Calculated properties

Pd2Se3, sheet
functional: DFT-LDA
E_vac − E_CBM: 4.7 eV